Simulation summary

According to DFT-r2SCAN, Li_Ag in AgCu3 (R-3m, No. 166) (x_Li = 25%) has a lattice parameter along the a axis of 2.647 angstrom, a lattice parameter c of 50.72 angstrom, a doped-site bond distance d_avg, averaged over the 12 nearest neighbours of 2.675 angstrom and a change in average atomic volume of -1.980 %.

According to DFT-r2SCAN, Ti_Ca in sodalite-type tetracalcium trialuminate (substitution level 1/8) has a lattice parameter along the a axis of 8.756 angstrom, a doped-site bond distance d_avg, averaged over the 4 nearest neighbours of 2.158 angstrom and a change in average atomic volume of -1.313 %.

At the DFT-r2SCAN level, Ru5Rh (C2/m, No. 12) shows a lattice parameter along the a axis of 9.740 angstrom, a b lattice parameter of 2.702 angstrom and a lattice parameter c of 12.69 angstrom.

At the DFT-r2SCAN level, AgGaSn2 (P4/mmm, No. 123) shows a lattice parameter along the a axis of 3.263 angstrom and a lattice parameter c of 8.409 angstrom.

According to DFT-r2SCAN, Ru2AlP (Cmcm, No. 63) has a lattice parameter along the a axis of 3.080 angstrom, a b lattice parameter of 11.93 angstrom, a lattice parameter c of 5.858 angstrom, a density ρ of 8.025 g/cm^3, a ⟨dNN⟩ of 2.416 angstrom and a minimum atomic pair distance r_min of 2.348 angstrom.

According to DFT-r2SCAN, Ti_Sc in BaSc2Pt2 (I4/mmm, No. 139) (substitution level 1/10) has a lattice parameter along the a axis of 4.542 angstrom, a lattice parameter c of 11.70 angstrom, a doped-site bond distance d_avg, averaged over the 4 nearest neighbours of 2.619 angstrom and a change in average atomic volume of -1.093 %.

According to DFT-r2SCAN, Cd8S4SeTe3 (Pm, No. 6) has a lattice parameter along the a axis of 10.38 angstrom, a b lattice parameter of 4.360 angstrom and a lattice parameter c of 10.38 angstrom.

According to rev-vdW-DF2, Sb2STe2 (R3m, No. 160) (with +1.2% equibiaxial strain applied parallel to (0001)) has a lattice parameter along the a axis of 4.234 angstrom and a lattice parameter c of 28.71 angstrom.

According to DFT-r2SCAN, Ca3Sc2HfAs6 (C2/m, No. 12) has a lattice parameter along the a axis of 6.882 angstrom, a b lattice parameter of 11.92 angstrom and a lattice parameter c of 7.148 angstrom.

According to r2SCAN+D3(BJ), Hf_V in VCl2I (Amm2, No. 38) (substitution level 1/8) has a lattice parameter along the a axis of 6.135 angstrom, a b lattice parameter of 12.04 angstrom, a lattice parameter c of 6.444 angstrom, a doped-site bond distance d_avg, averaged over the 4 nearest neighbours of 2.453 angstrom and a change in average atomic volume of 2.583 %.

At the DFT-r2SCAN level, TaNb2Ge2 (P4/mbm) shows a lattice parameter along the a axis of 6.835 angstrom and a lattice parameter c of 3.558 angstrom.

At the DFT-r2SCAN level, Ge_P in KInP2S7 (C2, No. 5) (substitution level 1/6) shows a lattice parameter along the a axis of 8.886 angstrom, a b lattice parameter of 10.02 angstrom, a lattice parameter c of 6.622 angstrom, a doped-site bond distance d_avg, averaged over the 4 nearest neighbours of 2.222 angstrom and a change in average atomic volume of 0.992 %.

According to DFT-r2SCAN, wolframite-type ScTaO4 (P2/c) has a lattice parameter along the a axis of 4.816 angstrom, a b lattice parameter of 5.703 angstrom, a lattice parameter c of 5.125 angstrom, a density ρ of 6.842 g/cm^3, a ⟨dNN⟩ of 1.957 angstrom and a cell angle beta (conventional cell) of 91.43 degrees.

According to DFT-r2SCAN, As_Sn in SnGe5 (Cm, No. 8) (substitution level 1/6) has a lattice parameter along the a axis of 7.108 angstrom, a b lattice parameter of 12.34 angstrom, a lattice parameter c of 6.720 angstrom, a doped-site bond distance d_avg, averaged over the 4 nearest neighbours of 2.553 angstrom and a change in average atomic volume of -0.350 %.

According to DFT-r2SCAN, Ti substituting for Y in YSc4Hf (Amm2) (1 in 6) has a lattice parameter along the a axis of 5.193 angstrom, a b lattice parameter of 3.312 angstrom, a lattice parameter c of 17.47 angstrom, a doped-site bond distance d_avg, averaged over the 12 nearest neighbours of 3.250 angstrom and a change in average atomic volume of -1.905 %.

According to DFT-r2SCAN, B_Si in MgAg2SiSe4 (I-42m, No. 121) (substitution level 1/4) has a lattice parameter along the a axis of 5.703 angstrom, a lattice parameter c of 12.04 angstrom, a doped-site bond distance d_avg, averaged over the 4 nearest neighbours of 2.084 angstrom and a change in average atomic volume of -2.612 %.

At the DFT-r2SCAN level, In substituting for Ca in CaBiO2I (I4mm) (1 in 5) shows a lattice parameter along the a axis of 3.995 angstrom, a lattice parameter c of 13.42 angstrom, a doped-site bond distance d_avg, averaged over the 4 nearest neighbours of 2.235 angstrom and a change in average atomic volume of -0.555 %.

According to DFT-r2SCAN, Al_Zn (site 4 of 5) in Zn8S5Se3 (Pmm2, No. 25) (substitution level 1/16) has a lattice parameter along the a axis of 3.932 angstrom, a b lattice parameter of 15.57 angstrom, a lattice parameter c of 5.473 angstrom, a doped-site bond distance d_avg, averaged over the 4 nearest neighbours of 2.304 angstrom and a change in average atomic volume of 1.134 %.

According to DFT-r2SCAN, Pt2Cu (P63/mmc) has a lattice parameter along the a axis of 2.718 angstrom, a lattice parameter c of 13.32 angstrom, a density ρ of 17.67 g/cm^3, a ⟨dNN⟩ of 2.637 angstrom and a minimum atomic pair distance r_min of 2.637 angstrom.

At the DFT-PBEsol level, F_O (site 5 of 8) in SrUSe2O8 (P-1, No. 2) (substitution level 1/16) shows a lattice parameter along the a axis of 5.744 angstrom, a b lattice parameter of 6.824 angstrom, a lattice parameter c of 11.28 angstrom, an avg. dopant–NN distance of 2.123 angstrom and a change in average atomic volume of 1.958 %.

At the DFT-HSE06 level, Cl_O (2-fold site) in MgVO3 (Cmcm, No. 63) (substitution level 1/18) shows a lattice parameter along the a axis of 5.291 angstrom, a b lattice parameter of 10.24 angstrom, a lattice parameter c of 5.249 angstrom, an avg. dopant–NN distance of 2.303 angstrom and a change in average atomic volume of 2.941 %.

According to DFT-r2SCAN, Pb_P (site 4 of 5) in Nb8AsP7 (Amm2, No. 38) (substitution level 1/14) has a lattice parameter along the a axis of 3.400 angstrom, a b lattice parameter of 6.748 angstrom, a lattice parameter c of 23.10 angstrom, a doped-site bond distance d_avg, averaged over the 6 nearest neighbours of 2.715 angstrom and a change in average atomic volume of 2.464 %.

At the DFT-r2SCAN level, L12 NbIr3 shows a lattice parameter along the a axis of 3.899 angstrom, a density ρ of 18.75 g/cm^3, a ⟨dNN⟩ of 2.757 angstrom and a mean Ir–neighbor distance (12 nearest neighbors) of 2.757 angstrom. When it is measured, a = 3.89 Å (L1_2) and the density is 18.8 g/cm³ (L12).

According to DFT-r2SCAN, Co_Nb in A15 triniobium aluminide (Pm-3n, No. 223) (substitution level 1/24) has a lattice parameter along the a axis of 5.156 angstrom, a doped-site bond distance d_avg, averaged over the 14 nearest neighbours of 2.969 angstrom and a change in average atomic volume of -1.530 %.

At the DFT-r2SCAN level, ZnInGeN3 (P21) shows a lattice parameter along the a axis of 5.725 angstrom, a b lattice parameter of 5.317 angstrom and a lattice parameter c of 5.733 angstrom.

At the DFT-r2SCAN level, Ca4Zn3In (Fmmm, No. 69) shows a lattice parameter along the a axis of 7.369 angstrom, a b lattice parameter of 7.517 angstrom, a lattice parameter c of 14.77 angstrom, a density ρ of 3.826 g/cm^3, a ⟨dNN⟩ of 3.197 angstrom and a mean In–neighbor distance (8 nearest neighbors) of 3.243 angstrom.

According to DFT-r2SCAN, B_C (site 3 of 5) in WTi2Si2C5 (R3m, No. 160) (substitution level 1/20) has a lattice parameter along the a axis of 3.186 angstrom, a lattice parameter c of 41.10 angstrom, a doped-site bond distance d_avg, averaged over the 4 nearest neighbours of 2.030 angstrom and a change in average atomic volume of 0.803 %.

According to DFT-r2SCAN, Lu substituting for Sr in alpha-Sr2VO4 (I4/mmm) (1 in 10) has a lattice parameter along the a axis of 3.784 angstrom, a lattice parameter c of 12.66 angstrom, a doped-site bond distance d_avg, averaged over the 9 nearest neighbours of 2.512 angstrom and a change in average atomic volume of -0.851 %.

According to DFT-r2SCAN, ScIr2Ga4 (R-3m) has a lattice parameter along the a axis of 4.315 angstrom and a lattice parameter c of 20.87 angstrom.

At the DFT-r2SCAN level, Ni_Cr (site 2 of 2) in MnCr2SnO6 (R3, No. 146) (substitution level 1/8) shows a lattice parameter along the a axis of 5.156 angstrom, a lattice parameter c of 13.84 angstrom, a doped-site bond distance d_avg, averaged over the 6 nearest neighbours of 2.077 angstrom and a change in average atomic volume of -0.360 %.

According to DFT-r2SCAN, Br substituting for Te (next to 3 Cd and 1 Mg) in Mg3Cd3S4Te2 (P3m1) (1 in 8) has a lattice parameter along the a axis of 4.242 angstrom, a lattice parameter c of 20.98 angstrom, a doped-site bond distance d_avg, averaged over the 4 nearest neighbours of 2.858 angstrom and a change in average atomic volume of -0.027 %.

According to DFT-r2SCAN, La6In2C (Fm-3m, No. 225) has a lattice parameter along the a axis of 10.34 angstrom.